First-principles data

Formula; Space group; Theory; Result
La2RhGa4Sn2; I4/mmm; r²SCAN; "CIELAB lightness L* 79; colour parameter a* 2; color parameter b* -1; metric chroma C*ab 2"
BaUNpS6; P-31c; r2SCAN+rVV10; valence-band separation Ev1 − Ev2 within the VBM spin channel 0.00 eV